Relaxed structures from a DFT study of these cases:
- an O vacancy with added 2 H near the interface of SiO2 on the polar faces of 4H-SiC (model 3)
- an O vacancy near the interface of SiO2 on the polar faces of 4H-SiC (model 3)

They can include metastable forms and reference structures, such as a clean host or a free molecule. Learned potentials proposed many of the starting structures, and made any amorphous part.

A periodic cell (C91H10O61Si119, charge +2), relaxed in r2SCAN:
281
Lattice="11.0972 0 0 -0.4268 11.089 0 -0.2774 0.1456 26.3739" pbc="T T T"
C 4.123 4.499 0.592
C 3.269 7.489 0.587
C 0.033 0.058 0.735
C 8.027 0.79 0.66
C 5.028 1.53 0.69
C 1.957 2.189 0.743
C 10.128 3.016 0.721
C 7.138 3.77 0.664
C 1.153 5.225 0.737
C 5.503 9.647 0.667
C 9.296 5.972 0.786
C 6.31 6.714 0.75
C 0.33 8.177 0.785
C 8.506 8.988 0.814
C 2.41 10.415 0.828
Si 3.714 2.755 1.226
Si 9.768 1.268 1.264
Si 6.736 2.032 1.299
Si 0.725 3.501 1.328
Si 8.85 4.247 1.315
Si 5.851 4.985 1.293
Si 2.864 5.742 1.257
Si 8.027 7.208 1.336
Si 5.01 7.944 1.294
Si 4.184 10.889 1.271
Si -0.106 6.461 1.361
Si 2.024 8.664 1.368
Si 10.227 9.451 1.397
Si 7.169 10.187 1.362
Si 1.622 0.549 1.609
C 9.729 1.28 3.194
C 6.728 2.026 3.192
C 3.724 2.765 3.159
C 0.748 3.502 3.224
C 8.856 4.24 3.211
C 5.861 4.984 3.187
C 2.886 5.733 3.172
C -0.096 6.463 3.247
C 8.017 7.221 3.225
C 5.01 7.945 3.193
C 7.164 10.168 3.236
C 4.169 10.892 3.192
C 2.04 8.671 3.257
C 10.176 9.431 3.278
C 1.614 0.547 3.403
Si 6.301 0.303 3.84
Si 8.44 2.513 3.829
Si 5.439 3.259 3.811
Si 2.46 4.004 3.819
Si 7.578 5.479 3.829
Si 4.586 6.219 3.822
Si 6.724 8.437 3.841
Si 3.345 1.052 3.876
Si 0.311 1.797 3.897
Si 10.567 4.74 3.852
Si 1.612 6.948 3.862
Si 9.727 7.7 3.87
Si 3.744 9.174 3.852
Si 0.768 9.89 3.937
Si 8.879 10.657 3.864
C 6.304 0.299 5.741
C 8.441 2.515 5.735
C 5.448 3.259 5.719
C 2.467 4.003 5.731
C 7.583 5.479 5.732
C 4.592 6.221 5.727
C 6.726 8.434 5.742
C 3.333 1.049 5.77
C 0.324 1.791 5.785
C 10.577 4.743 5.753
C 1.616 6.955 5.762
C 9.724 7.7 5.768
C 3.744 9.178 5.755
C 0.765 9.905 5.816
C 8.872 10.652 5.764
Si 6.729 2.026 6.347
Si 5.871 4.988 6.342
Si 1.615 0.556 6.398
Si 9.717 1.289 6.378
Si 3.747 2.777 6.362
Si 0.762 3.517 6.377
Si 8.868 4.247 6.35
Si 2.893 5.725 6.366
Si -0.091 6.469 6.379
Si 8.012 7.205 6.36
Si 5.019 7.941 6.364
Si 2.047 8.674 6.401
Si 10.147 9.42 6.405
Si 7.16 10.155 6.367
Si 4.176 10.898 6.378
C 6.731 2.022 8.243
C 8.879 4.251 8.243
C 5.871 4.99 8.239
C 1.612 0.557 8.306
C 9.724 1.285 8.266
C 3.743 2.775 8.255
C 0.769 3.516 8.279
C 2.891 5.728 8.268
C -0.084 6.479 8.28
C 8.019 7.208 8.253
C 5.018 7.94 8.264
C 2.043 8.68 8.302
C 10.151 9.426 8.307
C 7.164 10.149 8.268
C 4.17 10.896 8.272
Si 7.162 3.758 8.833
Si 10.995 0.064 8.928
Si 8.022 0.789 8.871
Si 5.014 1.54 8.871
Si 2.05 2.285 8.91
Si 10.153 3.007 8.872
Si 4.162 4.494 8.88
Si 1.189 5.244 8.903
Si 9.304 5.984 8.873
Si 6.314 6.717 8.864
Si 3.316 7.443 8.914
Si 0.337 8.202 8.934
Si 8.448 8.92 8.914
Si 5.453 9.664 8.885
Si 2.466 10.406 8.916
C 7.167 3.761 10.707
C 8.025 0.782 10.767
C 5.008 1.539 10.769
C 2.056 2.29 10.836
C 10.157 2.999 10.769
C 4.154 4.495 10.788
C 1.185 5.247 10.817
C 9.321 5.989 10.768
C 6.322 6.722 10.753
C 3.31 7.439 10.837
C 8.458 8.911 10.839
C 5.454 9.661 10.784
C 2.464 10.409 10.831
C -0.106 0.073 10.862
C 0.344 8.218 10.866
Si 6.735 2.032 11.294
Si 8.881 4.255 11.304
Si 5.882 4.994 11.307
Si 1.614 0.565 11.435
Si 0.751 3.518 11.395
Si -0.083 6.488 11.441
Si 8.026 7.167 11.43
Si 5.033 7.929 11.391
Si 7.167 10.148 11.395
Si 4.183 10.898 11.397
Si 9.692 1.308 11.453
Si 3.774 2.784 11.455
Si 2.882 5.712 11.462
Si 2.058 8.692 11.486
Si 10.149 9.438 11.501
C 6.733 2.013 13.114
C 8.91 4.266 13.137
C 5.863 5 13.132
C 1.626 0.582 13.348
C 0.732 3.534 13.297
C 5.038 7.9 13.278
C 7.157 10.13 13.283
C 4.205 10.894 13.302
C 2.88 5.697 13.447
C -0.061 6.5 13.367
C 8.029 7.124 13.373
C 9.648 1.327 13.469
C 3.807 2.79 13.47
C 2.089 8.71 13.451
C 10.152 9.461 13.476
Si 6.343 0.351 13.79
Si 10.525 4.781 13.821
Si 3.38 1.032 13.91
Si 0.296 1.81 13.897
Si 8.288 2.68 13.892
Si 5.666 3.32 13.902
Si 7.542 5.289 13.883
Si 4.651 6.16 13.87
Si 6.748 8.372 13.855
Si 2.423 3.95 14.002
Si 1.637 6.983 14.046
Si 9.715 7.685 14.01
Si 3.864 9.167 13.972
Si 0.795 9.96 14.014
Si 8.789 10.661 14.028
C 7.179 3.762 15.13
O 6.47 0.578 15.413
O 10.29 4.796 15.489
O 4.868 5.972 15.487
H 9.72 7.638 15.498
O 6.7 8.291 15.485
O 3.364 0.866 15.571
O 4.2 9.174 15.629
O 2.029 3.632 15.685
O 1.648 7.084 15.713
O 0.959 10.173 15.699
O 8.49 10.679 15.675
Si 0.897 2.533 16.071
H 7.161 3.766 16.216
Si 5.547 8.776 16.511
Si 1.998 11.078 16.512
Si 7.128 11.113 16.474
Si 10.471 4.912 17.056
Si 4.747 6.073 17.083
O 1.479 1.353 17.218
O -0.236 3.201 17.289
Si 1.844 6.632 17.253
O 6.294 9.982 17.305
O 7.981 1.213 17.48
O 3.219 5.866 17.511
O 5.215 7.565 17.528
O 0.726 5.521 17.586
O 5.551 4.888 17.807
O 2.657 10.539 17.835
H 10.412 2.623 17.935
O 9.318 5.494 17.986
H 1.83 1.616 18.097
O 1.71 7.762 18.399
Si 7.601 1.668 18.971
O 7.015 3.169 19.008
Si 5.698 4.092 19.203
O 10.45 7.585 19.447
O 4.429 3.133 19.549
Si 9.568 6.215 19.476
Si 2.535 10.5 19.465
O 6.556 0.642 19.659
Si 0.857 8.153 19.738
O 9.019 1.689 19.781
O 1.118 9.775 19.821
O 2.92 0.99 19.929
O 3.82 9.662 19.946
O 8.099 6.582 19.984
O 10.365 5.062 20.305
O 5.908 5.163 20.387
O 5.826 7.823 20.5
Si 3.792 2.174 20.706
Si 6.71 6.505 20.815
Si 4.766 8.914 21.056
O 1.321 7.583 21.177
Si 6.26 0.567 21.27
Si 9.027 1.704 21.418
O 4.933 1.434 21.57
O 2.892 3.055 21.697
O 5.615 10.125 21.734
Si 10.341 4.488 21.835
O 7.545 1.282 21.94
O 9.401 3.182 21.899
O 10.077 0.629 21.98
O 3.764 8.145 22.037
O 2.792 5.696 22.082
Si 2.442 7.263 22.322
O 0.692 4.153 22.429
O 7.079 6.372 22.38
Si 2.298 4.252 22.622
O 9.633 5.629 22.698
O 8.739 9.619 23.253
Si 8.252 5.994 23.428
Si 9.487 11.045 23.447
O 1.986 7.598 23.866
O -0.135 11.045 24.097
O 2.736 4.16 24.184
O 8.645 7.267 24.314
O 8.999 0.838 24.429
Si 8.044 8.736 24.425
O 7.832 4.854 24.457
O 6.437 8.613 24.507
O 5.309 4.19 24.585
O 5.947 11.094 24.648
O 7.096 2.415 24.653
O 4.046 6.411 24.736
O 3.947 9.11 24.673
Si 3.927 4.829 25.101
Si 3.15 7.739 25.06
Si 7.572 0.987 25.185
Si 6.773 3.878 25.186
Si 5.373 9.67 25.188
Si 0.82 0.4 25.556
O 1.363 1.973 25.694
O 8.529 9.442 25.784
O 1.739 10.549 25.775
H 4.757 1.658 25.965
H 9.884 3.188 25.996
H 0.82 5.365 26.012
H 6.05 6.86 26.028
H 9.057 6.13 26.072
H 0.053 8.335 26.06

A periodic cell (C91H10O61Si119, charge +2), relaxed in r2SCAN:
281
Lattice="11.0972 0 0 -0.4268 11.089 0 -0.2774 0.1456 26.3739" pbc="T T T"
C 4.127 4.502 0.596
C 3.272 7.492 0.585
C 0.037 0.061 0.739
C 8.03 0.794 0.664
C 5.031 1.533 0.692
C 1.96 2.192 0.744
C 10.13 3.02 0.721
C 7.14 3.772 0.667
C 1.155 5.228 0.737
C 5.506 9.65 0.667
C 9.298 5.975 0.787
C 6.313 6.716 0.752
C 0.333 8.181 0.785
C 8.509 8.99 0.816
C 2.415 10.418 0.833
Si 3.717 2.758 1.226
Si 9.772 1.271 1.263
Si 6.739 2.035 1.3
Si 0.727 3.505 1.326
Si 8.852 4.25 1.313
Si 5.853 4.988 1.294
Si 2.867 5.745 1.256
Si 8.03 7.211 1.336
Si 5.013 7.948 1.293
Si 4.189 10.893 1.272
Si -0.103 6.464 1.359
Si 2.028 8.667 1.367
Si 10.229 9.454 1.397
Si 7.172 10.191 1.361
Si 1.625 0.552 1.611
C 9.731 1.284 3.195
C 6.73 2.03 3.194
C 3.726 2.769 3.16
C 0.75 3.507 3.224
C 8.858 4.245 3.211
C 5.863 4.988 3.189
C 2.888 5.738 3.172
C -0.095 6.468 3.247
C 8.018 7.225 3.226
C 5.012 7.95 3.193
C 7.166 10.172 3.236
C 4.171 10.897 3.193
C 2.042 8.675 3.257
C 10.178 9.435 3.279
C 1.616 0.552 3.405
Si 6.303 0.308 3.84
Si 8.443 2.518 3.828
Si 5.441 3.264 3.81
Si 2.462 4.009 3.817
Si 7.58 5.483 3.828
Si 4.588 6.224 3.821
Si 6.726 8.442 3.84
Si 3.347 1.056 3.875
Si 0.313 1.802 3.896
Si 10.569 4.745 3.85
Si 1.614 6.952 3.86
Si 9.729 7.705 3.869
Si 3.746 9.178 3.851
Si 0.769 9.895 3.935
Si 8.881 10.662 3.864
C 6.305 0.305 5.741
C 8.442 2.521 5.736
C 5.449 3.265 5.72
C 2.468 4.009 5.731
C 7.584 5.485 5.732
C 4.593 6.227 5.726
C 6.727 8.44 5.742
C 3.334 1.054 5.771
C 0.325 1.797 5.785
C 10.578 4.749 5.753
C 1.617 6.961 5.761
C 9.725 7.706 5.768
C 3.745 9.184 5.754
C 0.765 9.912 5.816
C 8.873 10.659 5.764
Si 6.731 2.031 6.345
Si 8.87 4.252 6.349
Si 5.873 4.994 6.339
Si 1.616 0.563 6.396
Si 9.718 1.295 6.378
Si 3.748 2.783 6.359
Si 0.763 3.523 6.375
Si 2.894 5.731 6.362
Si -0.09 6.475 6.377
Si 8.013 7.211 6.358
Si 5.021 7.948 6.361
Si 2.047 8.681 6.398
Si 10.147 9.427 6.403
Si 7.162 10.162 6.366
Si 4.177 10.904 6.376
C 6.732 2.027 8.242
C 8.88 4.257 8.244
C 5.872 4.997 8.236
C 1.611 0.565 8.305
C 9.724 1.293 8.268
C 3.743 2.782 8.255
C 0.769 3.523 8.279
C 2.891 5.736 8.264
C -0.084 6.487 8.278
C 8.02 7.215 8.251
C 5.019 7.948 8.261
C 2.043 8.689 8.298
C 10.15 9.434 8.306
C 7.164 10.157 8.269
C 4.169 10.903 8.271
Si 7.164 3.763 8.83
Si 10.994 0.072 8.928
Si 8.022 0.796 8.873
Si 5.016 1.546 8.867
Si 2.049 2.293 8.908
Si 10.154 3.013 8.873
Si 4.163 4.501 8.872
Si 1.188 5.251 8.897
Si 9.303 5.992 8.871
Si 6.316 6.725 8.859
Si 3.316 7.453 8.904
Si 0.335 8.21 8.929
Si 8.447 8.927 8.913
Si 5.453 9.672 8.883
Si 2.465 10.415 8.913
C 7.168 3.764 10.703
C 6.322 6.731 10.749
C 8.026 0.788 10.772
C 5.011 1.546 10.767
C 2.054 2.3 10.838
C 10.159 3.006 10.775
C 4.155 4.504 10.78
C 1.183 5.256 10.814
C 9.318 5.997 10.766
C 3.31 7.452 10.826
C 8.457 8.919 10.84
C 5.452 9.671 10.784
C 2.461 10.421 10.827
C -0.108 0.082 10.863
C 0.34 8.228 10.859
Si 6.737 2.037 11.297
Si 8.88 4.263 11.303
Si 5.887 5 11.295
Si 1.611 0.573 11.437
Si 3.777 2.79 11.436
Si 0.749 3.53 11.396
Si 2.884 5.728 11.435
Si -0.087 6.499 11.435
Si 8.025 7.176 11.432
Si 5.033 7.938 11.384
Si 7.165 10.154 11.4
Si 4.179 10.907 11.397
Si 9.693 1.314 11.461
Si 2.053 8.703 11.473
Si 10.146 9.448 11.502
C 6.733 2.015 13.119
C 8.909 4.271 13.132
C 5.87 5.003 13.116
C 0.734 3.553 13.319
C 5.033 7.909 13.269
C 7.15 10.133 13.288
C 4.195 10.906 13.304
C 1.621 0.593 13.35
C 2.885 5.722 13.433
C -0.066 6.515 13.354
C 8.025 7.133 13.377
C 2.083 8.72 13.428
C 9.65 1.337 13.485
C 3.811 2.798 13.462
C 10.149 9.473 13.476
Si 6.337 0.352 13.797
Si 10.508 4.808 13.843
Si 4.666 6.168 13.848
Si 3.368 1.041 13.917
Si 0.303 1.824 13.921
Si 8.289 2.688 13.897
Si 5.676 3.33 13.899
Si 2.444 3.978 13.892
Si 7.545 5.296 13.882
Si 6.739 8.374 13.864
Si 1.623 7.004 14.028
Si 9.713 7.699 14.014
Si 3.85 9.174 13.958
Si 0.796 9.966 14.012
Si 8.781 10.665 14.041
C 7.176 3.773 15.128
O 6.448 0.559 15.421
O 10.226 4.882 15.477
O 4.904 5.933 15.458
H 9.72 7.663 15.498
O 6.647 8.258 15.494
O 3.327 0.918 15.581
O 4.159 9.176 15.614
O 2.033 3.634 15.744
O 1.631 7.116 15.692
O 0.993 10.154 15.69
O 8.46 10.651 15.682
Si 0.725 2.509 16.155
H 7.171 3.776 16.214
H 2.485 4.193 16.429
Si 5.486 8.752 16.509
Si 1.994 11.091 16.523
Si 7.096 11.081 16.49
Si 4.71 6.022 17.046
Si 10.445 4.79 17.064
O 1.403 1.301 17.193
O -0.264 3.187 17.237
Si 1.803 6.608 17.217
O 3.14 5.686 17.305
O 6.246 9.943 17.306
O 7.938 1.167 17.497
O 0.681 5.524 17.545
O 5.073 7.534 17.505
O 5.491 4.864 17.822
O 2.681 10.559 17.834
O 9.314 5.436 17.999
H 1.25 1.373 18.152
O 1.818 7.68 18.416
Si 7.6 1.651 18.985
O 7.011 3.155 18.988
Si 5.701 4.068 19.221
O 10.506 7.543 19.388
Si 9.599 6.18 19.454
Si 2.568 10.477 19.466
O 4.434 3.118 19.594
O 6.531 0.651 19.689
Si 0.9 8.11 19.717
O 8.99 1.639 19.816
O 1.145 9.734 19.768
O 3.84 9.607 19.924
O 2.955 0.932 20.004
O 8.145 6.59 19.989
O 10.397 5.065 20.33
O 5.944 5.162 20.377
O 5.863 7.816 20.487
Si 3.802 2.145 20.749
Si 6.752 6.501 20.806
Si 4.787 8.888 21.051
O 1.345 7.573 21.173
Si 6.263 0.557 21.302
Si 9.02 1.691 21.436
O 4.952 1.44 21.631
O 2.888 3.025 21.728
O 5.603 10.108 21.745
Si 10.342 4.47 21.845
O 9.377 3.182 21.902
O 10.097 0.643 22.002
O 7.554 1.242 21.989
O 3.794 8.099 22.03
O 2.782 5.667 22.089
Si 2.458 7.24 22.319
O 7.101 6.369 22.376
O 0.683 4.115 22.456
Si 2.288 4.226 22.64
O 9.652 5.612 22.725
O 8.74 9.625 23.257
Si 8.266 5.993 23.432
Si 9.496 11.046 23.456
O 2 7.592 23.859
O -0.125 11.029 24.107
O 2.731 4.155 24.203
O 8.656 7.271 24.314
Si 8.05 8.737 24.426
O 9.017 0.837 24.452
O 7.827 4.867 24.471
O 6.443 8.612 24.513
O 5.307 4.178 24.59
O 7.111 2.42 24.657
O 4.055 6.408 24.74
O 3.954 9.11 24.67
O 5.957 11.096 24.651
Si 3.929 4.826 25.105
Si 3.159 7.737 25.055
Si 7.582 0.989 25.187
Si 6.775 3.88 25.188
Si 5.379 9.671 25.187
Si 0.826 0.399 25.559
O 1.367 1.973 25.697
O 8.535 9.442 25.788
O 1.748 10.551 25.78
H 4.76 1.661 25.966
H 9.886 3.191 25.996
H 0.822 5.369 26.012
H 6.054 6.861 26.03
H 9.057 6.135 26.072
H 0.055 8.339 26.061

A periodic cell (C91H10O61Si119, charge +2), relaxed in r2SCAN:
281
Lattice="11.0972 0 0 -0.4268 11.089 0 -0.2774 0.1456 26.3739" pbc="T T T"
C 4.127 4.504 0.602
C 3.273 7.493 0.587
C 0.038 0.061 0.741
C 8.032 0.795 0.664
C 5.031 1.534 0.692
C 1.96 2.193 0.745
C 10.13 3.021 0.722
C 7.139 3.773 0.668
C 1.156 5.229 0.739
C 5.507 9.652 0.668
C 9.298 5.976 0.787
C 6.313 6.717 0.754
C 0.333 8.182 0.786
C 8.509 8.991 0.816
C 2.416 10.419 0.835
Si 3.717 2.759 1.226
Si 9.772 1.271 1.262
Si 6.739 2.036 1.299
Si 0.727 3.506 1.325
Si 8.851 4.251 1.312
Si 5.853 4.989 1.296
Si 2.867 5.747 1.258
Si 8.03 7.212 1.336
Si 5.013 7.949 1.292
Si 4.189 10.893 1.272
Si -0.103 6.465 1.358
Si 2.028 8.667 1.367
Si 10.23 9.455 1.397
Si 7.173 10.192 1.36
Si 1.625 0.553 1.612
C 9.731 1.285 3.195
C 6.729 2.031 3.194
C 3.725 2.77 3.162
C 0.749 3.507 3.224
C 8.857 4.245 3.212
C 5.862 4.989 3.191
C 2.886 5.739 3.175
C -0.096 6.468 3.247
C 8.018 7.225 3.226
C 5.011 7.95 3.194
C 7.166 10.173 3.236
C 4.17 10.898 3.194
C 2.041 8.675 3.258
C 10.178 9.435 3.28
C 1.616 0.553 3.406
Si 6.302 0.308 3.838
Si 8.441 2.518 3.826
Si 5.439 3.264 3.81
Si 2.46 4.009 3.817
Si 10.567 4.745 3.849
Si 7.579 5.484 3.827
Si 4.586 6.224 3.82
Si 6.725 8.442 3.838
Si 3.745 9.179 3.85
Si 3.346 1.057 3.875
Si 0.312 1.802 3.896
Si 1.612 6.953 3.86
Si 9.728 7.706 3.868
Si 0.769 9.896 3.935
Si 8.88 10.663 3.862
C 6.303 0.305 5.741
C 8.44 2.522 5.736
C 5.446 3.265 5.721
C 2.465 4.009 5.732
C 7.582 5.485 5.733
C 4.591 6.227 5.726
C 6.725 8.44 5.741
C 3.332 1.055 5.772
C 0.323 1.797 5.786
C 10.576 4.749 5.753
C 1.615 6.961 5.762
C 9.723 7.706 5.768
C 3.744 9.184 5.754
C 0.763 9.912 5.817
C 8.871 10.659 5.764
Si 6.728 2.031 6.343
Si 8.867 4.252 6.348
Si 5.87 4.994 6.338
Si 1.613 0.564 6.395
Si 9.715 1.295 6.376
Si 3.745 2.783 6.36
Si 0.761 3.524 6.375
Si 2.891 5.731 6.361
Si -0.092 6.475 6.375
Si 8.011 7.211 6.356
Si 5.019 7.948 6.359
Si 2.045 8.681 6.396
Si 10.145 9.428 6.401
Si 7.159 10.162 6.363
Si 4.175 10.904 6.375
C 6.728 2.027 8.24
C 8.876 4.257 8.243
C 5.867 4.996 8.237
C 8.017 7.215 8.25
C 1.608 0.566 8.306
C 9.721 1.293 8.267
C 3.738 2.782 8.258
C 0.765 3.523 8.281
C 2.887 5.735 8.265
C -0.087 6.486 8.278
C 5.016 7.947 8.26
C 2.041 8.689 8.299
C 10.146 9.435 8.305
C 7.161 10.157 8.266
C 4.166 10.904 8.271
Si 7.159 3.762 8.828
Si 10.991 0.074 8.926
Si 8.018 0.796 8.87
Si 5.011 1.547 8.866
Si 2.044 2.293 8.912
Si 10.15 3.014 8.873
Si 4.158 4.501 8.875
Si 1.185 5.251 8.899
Si 9.3 5.991 8.869
Si 6.312 6.724 8.857
Si 3.314 7.45 8.901
Si 0.332 8.209 8.923
Si 8.443 8.927 8.908
Si 5.45 9.671 8.88
Si 2.461 10.416 8.91
C 7.162 3.764 10.699
C 6.319 6.729 10.747
C 8.019 0.788 10.767
C 5.003 1.547 10.766
C 2.047 2.3 10.848
C 10.153 3.007 10.773
C 4.147 4.503 10.787
C 1.179 5.256 10.818
C 9.315 5.997 10.765
C 3.308 7.447 10.826
C 8.451 8.918 10.836
C 5.447 9.669 10.779
C 2.456 10.423 10.828
C -0.112 0.084 10.865
C 0.336 8.227 10.854
Si 6.73 2.038 11.293
Si 8.874 4.261 11.3
Si 5.881 4.998 11.295
Si 1.604 0.576 11.442
Si 3.771 2.79 11.447
Si 0.739 3.53 11.406
Si 2.877 5.725 11.447
Si -0.091 6.499 11.432
Si 8.021 7.173 11.43
Si 5.032 7.936 11.38
Si 7.16 10.155 11.394
Si 4.177 10.907 11.391
Si 9.683 1.317 11.461
Si 2.054 8.699 11.452
Si 10.139 9.448 11.483
C 6.723 2.016 13.113
C 8.899 4.272 13.126
C 5.862 5.002 13.114
C 0.719 3.556 13.318
C 5.032 7.906 13.264
C 7.147 10.131 13.281
C 4.195 10.903 13.294
C 1.613 0.6 13.384
C -0.07 6.52 13.353
C 8.02 7.132 13.375
C 2.087 8.717 13.41
C 9.636 1.337 13.467
C 3.799 2.797 13.467
C 2.875 5.719 13.47
C 10.142 9.474 13.471
Si 6.335 0.353 13.791
Si 10.494 4.81 13.846
Si 3.38 1.037 13.928
Si 8.279 2.688 13.891
Si 5.667 3.329 13.9
Si 2.42 3.963 13.935
Si 7.537 5.292 13.883
Si 4.666 6.166 13.856
Si 6.738 8.375 13.862
Si 0.794 9.961 13.907
Si 0.271 1.845 13.956
Si 1.612 7.009 14.026
Si 9.704 7.695 14.009
Si 3.862 9.176 13.953
Si 8.77 10.677 14.036
C 7.168 3.769 15.125
O 6.448 0.557 15.412
O 10.173 4.947 15.462
O 4.946 5.944 15.459
H 9.719 7.686 15.494
O 6.654 8.269 15.49
O 3.392 0.87 15.576
O 4.16 9.152 15.606
O 2.003 3.606 15.721
O 1.586 7.265 15.718
O 1.123 10.025 15.738
O 8.459 10.66 15.677
H 1.294 9.096 16.032
Si 0.675 2.415 16.207
H 7.166 3.77 16.212
H 2.478 4.117 16.418
Si 5.492 8.754 16.51
Si 7.093 11.09 16.491
Si 2.429 0.163 16.626
Si 10.421 4.788 17.041
Si 4.72 6.031 17.044
O 1.338 1.248 17.111
O 10.753 3.191 17.189
O 3.137 5.723 17.246
Si 1.79 6.612 17.216
O 6.244 9.95 17.302
O 7.919 1.179 17.495
O 0.684 5.508 17.486
O 5.089 7.538 17.51
O 5.463 4.861 17.833
O 2.707 10.57 17.855
O 9.321 5.462 17.996
O 1.794 7.689 18.404
Si 7.595 1.66 18.989
O 7.006 3.166 18.988
Si 5.693 4.072 19.236
O 10.507 7.552 19.397
Si 9.6 6.188 19.458
Si 2.567 10.493 19.491
O 4.432 3.126 19.623
O 6.524 0.665 19.7
Si 0.899 8.12 19.731
O 8.986 1.639 19.811
O 1.147 9.735 19.779
O 3.825 9.578 19.922
O 8.147 6.599 19.993
O 3.012 0.908 20.087
O 10.399 5.074 20.331
O 5.945 5.176 20.379
O 5.87 7.832 20.49
Si 3.822 2.149 20.79
Si 6.753 6.514 20.809
Si 4.782 8.893 21.053
O 1.357 7.564 21.174
Si 6.274 0.57 21.318
Si 9.04 1.683 21.427
O 5.003 1.496 21.676
O 5.583 10.123 21.749
O 2.9 3.022 21.768
Si 10.345 4.468 21.842
O 9.388 3.175 21.895
O 10.121 0.642 22.001
O 7.587 1.216 21.998
O 3.807 8.093 22.043
O 2.794 5.664 22.1
Si 2.469 7.236 22.323
O 7.1 6.381 22.379
O 0.685 4.126 22.461
Si 2.288 4.228 22.654
O 9.645 5.603 22.727
O 8.742 9.628 23.256
Si 8.264 5.997 23.432
Si 9.504 11.047 23.452
O 2.006 7.589 23.864
O -0.12 11.021 24.11
O 2.714 4.17 24.225
O 8.664 7.274 24.314
Si 8.056 8.739 24.425
O 9.028 0.835 24.456
O 7.81 4.883 24.477
O 6.449 8.614 24.517
O 5.297 4.163 24.597
O 7.125 2.424 24.657
O 4.066 6.41 24.749
O 3.957 9.112 24.674
O 5.962 11.099 24.653
Si 3.927 4.828 25.111
Si 3.164 7.737 25.056
Si 7.59 0.991 25.184
Si 6.77 3.88 25.188
Si 5.383 9.674 25.186
Si 0.828 0.397 25.559
O 1.368 1.972 25.699
O 8.54 9.442 25.789
O 1.75 10.551 25.784
H 4.76 1.662 25.967
H 9.887 3.191 25.996
H 0.824 5.37 26.013
H 6.054 6.862 26.032
H 9.057 6.137 26.072
H 0.055 8.34 26.061
